DFT results

CoFe(010) slab (No. 11), 4.0 Å thick; DFT (PBE); mean nearest-neighbour (NN) spacing: 2.352 angstrom; separation of the film's two opposite outermost atomic planes: 1.968 angstrom; separation of the closest pair of atoms: 2.350 angstrom
CoPd (Pmmm), (110) surface, 6.4 Å film; DFT (PBEsol); mean nearest-neighbour (NN) spacing: 2.477 angstrom; separation of the film's two opposite outermost atomic planes: 4.443 angstrom; separation of the closest pair of atoms: 2.349 angstrom
L10 NiZn (P4/mmm), (110) surface, 11.5 Å film; DFT (PBE); mean nearest-neighbour (NN) spacing: 2.492 angstrom; separation of the film's two opposite outermost atomic planes: 9.750 angstrom; separation of the closest pair of atoms: 2.439 angstrom
lanthanum monoiodide(11-20) slab (No. 194), 9.9 Å thick; DFT (PBE); mean nearest-neighbour (NN) spacing: 3.261 angstrom; separation of the film's two opposite outermost atomic planes: 8.440 angstrom; separation of the closest pair of atoms: 3.157 angstrom
ScTaGaAl, (110)-oriented film, thickness ≈ 7 Å, indices referred to the ordered cell, In substituted for the outermost Al; DFT (PBEsol); mean nearest-neighbour (NN) spacing: 2.735 angstrom; thickness d from the bottommost to the topmost atom: 5.519 angstrom; substituent–host nearest-neighbor distance in the film: 2.741 angstrom
ordered Si0.5Ge0.5O2(010) slab (No. 65), 9.3 Å thick; DFT (PBE); mean nearest-neighbour (NN) spacing: 1.820 angstrom; separation of the film's two opposite outermost atomic planes: 8.526 angstrom; separation of the closest pair of atoms: 1.721 angstrom
cubic CsO4Cl(001) slab (No. 216), 12.1 Å thick; r2SCAN meta-GGA; mean nearest-neighbour (NN) spacing: 1.756 angstrom; separation of the film's two opposite outermost atomic planes: 9.590 angstrom; separation of the closest pair of atoms: 1.445 angstrom
wurtzite gallium nitride(10-10) slab, 5.5 Å thick; DFT (PBEsol); mean nearest-neighbour (NN) spacing: 1.844 angstrom; separation of the film's two opposite outermost atomic planes: 3.645 angstrom; separation of the closest pair of atoms: 1.818 angstrom
ordered AlP0.6As0.4(11-20) slab (No. 160), 3.9 Å thick; DFT (PBEsol); mean nearest-neighbour (NN) spacing: 2.329 angstrom; separation of the film's two opposite outermost atomic planes: 2.599 angstrom; separation of the closest pair of atoms: 2.293 angstrom
TaNbO5(010) slab (No. 11), 9.6 Å thick; DFT (PBEsol); mean nearest-neighbour (NN) spacing: 1.884 angstrom; separation of the film's two opposite outermost atomic planes: 8.613 angstrom; separation of the closest pair of atoms: 1.786 angstrom
Ti2RuCu(110) slab (No. 123), 8.6 Å thick; r2SCAN meta-GGA; mean nearest-neighbour (NN) spacing: 2.570 angstrom; separation of the film's two opposite outermost atomic planes: 6.687 angstrom; separation of the closest pair of atoms: 2.520 angstrom
indium(001) slab (No. 64), 12.6 Å thick; DFT (PBEsol); mean nearest-neighbour (NN) spacing: 2.892 angstrom; separation of the film's two opposite outermost atomic planes: 10.15 angstrom; separation of the closest pair of atoms: 2.873 angstrom
PdAu (P-6m2), (11-20) surface, 4.2 Å film; DFT (PBEsol); mean nearest-neighbour (NN) spacing: 2.671 angstrom; separation of the film's two opposite outermost atomic planes: 2.750 angstrom; separation of the closest pair of atoms: 2.558 angstrom
iridium oxide(001) slab (No. 136), 4.7 Å thick; DFT (PBEsol); mean nearest-neighbour (NN) spacing: 1.895 angstrom; separation of the film's two opposite outermost atomic planes: 3.084 angstrom; separation of the closest pair of atoms: 1.868 angstrom
HfSiC2 (P63mc), (10-10) surface, 5.8 Å film; DFT (PBE); mean nearest-neighbour (NN) spacing: 1.947 angstrom; separation of the film's two opposite outermost atomic planes: 5.222 angstrom; separation of the closest pair of atoms: 1.787 angstrom
GaTe (R3m), sheet, 2 layers; PBE+D3(BJ); mean nearest-neighbour (NN) spacing: 2.564 angstrom; thickness d from the bottommost to the topmost atom: 13.32 angstrom; avg. interlayer spacing: 8.307 angstrom
FeNiB2, (010)-oriented film, thickness ≈ 9 Å, indices referred to the ordered cell, Co substituted for the outermost Fe; DFT (PBEsol); mean nearest-neighbour (NN) spacing: 1.923 angstrom; thickness d from the bottommost to the topmost atom: 7.445 angstrom; substituent–host nearest-neighbor distance in the film: 2.029 angstrom
CdSiN2(11-20) slab (No. 160), 6.3 Å thick; DFT (PBE); mean nearest-neighbour (NN) spacing: 1.821 angstrom; separation of the film's two opposite outermost atomic planes: 5.696 angstrom; separation of the closest pair of atoms: 1.654 angstrom
BaMg2N2, (110)-oriented film, thickness ≈ 11 Å, indices referred to the ordered cell, Sr substituted for the outermost Ba; DFT (PBE); mean nearest-neighbour (NN) spacing: 2.169 angstrom; thickness d from the bottommost to the topmost atom: 8.798 angstrom; substituent–host nearest-neighbor distance in the film: 2.629 angstrom
ZrCuSi2(100) slab (No. 129), 7.4 Å thick; DFT (PBEsol); mean nearest-neighbour (NN) spacing: 2.445 angstrom; separation of the film's two opposite outermost atomic planes: 5.689 angstrom; separation of the closest pair of atoms: 2.254 angstrom
Li4AlTaO6 (Amm2), (010) surface, 10.3 Å film; DFT (PBEsol); mean nearest-neighbour (NN) spacing: 1.857 angstrom; separation of the film's two opposite outermost atomic planes: 9.096 angstrom; separation of the closest pair of atoms: 1.728 angstrom
ordered Mg0.8Zn0.2O(110) slab (No. 139), 8.5 Å thick; DFT (PBEsol); mean nearest-neighbour (NN) spacing: 2.096 angstrom; separation of the film's two opposite outermost atomic planes: 6.505 angstrom; separation of the closest pair of atoms: 2.083 angstrom
LaLuN2 (P4/mmm), (110) surface, 12.4 Å film; DFT-LDA; mean nearest-neighbour (NN) spacing: 2.361 angstrom; separation of the film's two opposite outermost atomic planes: 10.22 angstrom; separation of the closest pair of atoms: 2.203 angstrom
dicalcium nitride(11-20) slab (No. 166), 10.7 Å thick; DFT (PBEsol); mean nearest-neighbour (NN) spacing: 2.271 angstrom; separation of the film's two opposite outermost atomic planes: 8.883 angstrom; separation of the closest pair of atoms: 2.174 angstrom
ordered Cd0.4Zn0.6S0.6Se0.4(11-20) slab (No. 160), 6.0 Å thick; DFT (PBEsol); mean nearest-neighbour (NN) spacing: 2.339 angstrom; separation of the film's two opposite outermost atomic planes: 4.440 angstrom; separation of the closest pair of atoms: 2.237 angstrom
PtPdGeSi(010) slab (No. 26), 6.2 Å thick; DFT (PBE); mean nearest-neighbour (NN) spacing: 2.396 angstrom; separation of the film's two opposite outermost atomic planes: 4.793 angstrom; separation of the closest pair of atoms: 2.327 angstrom
PtNiSi2(010) slab (No. 26), 17.4 Å thick; DFT (PBEsol); mean nearest-neighbour (NN) spacing: 2.315 angstrom; separation of the film's two opposite outermost atomic planes: 16.04 angstrom; separation of the closest pair of atoms: 2.260 angstrom
ordered Hg0.8Zn0.2Se(11-20) slab (No. 160), 8.5 Å thick; DFT (PBEsol); mean nearest-neighbour (NN) spacing: 2.537 angstrom; separation of the film's two opposite outermost atomic planes: 7.029 angstrom; separation of the closest pair of atoms: 2.393 angstrom
Zr4C3N (R-3m), (11-20) surface, 6.6 Å film; DFT (PBE); mean nearest-neighbour (NN) spacing: 2.159 angstrom; separation of the film's two opposite outermost atomic planes: 4.770 angstrom; separation of the closest pair of atoms: 2.127 angstrom
wurtzite beryllium selenide(11-20) slab, 3.7 Å thick; DFT (PBE); mean nearest-neighbour (NN) spacing: 2.147 angstrom; separation of the film's two opposite outermost atomic planes: 2.019 angstrom; separation of the closest pair of atoms: 2.147 angstrom
BaSr2O3(10-10) slab (No. 164), 9.6 Å thick; DFT (PBEsol); mean nearest-neighbour (NN) spacing: 2.389 angstrom; separation of the film's two opposite outermost atomic planes: 7.892 angstrom; separation of the closest pair of atoms: 2.289 angstrom
ordered Ge0.5SiSn0.5C(11-20) slab (No. 156), 3.5 Å thick; DFT (PBE); mean nearest-neighbour (NN) spacing: 1.936 angstrom; separation of the film's two opposite outermost atomic planes: 3.196 angstrom; separation of the closest pair of atoms: 1.781 angstrom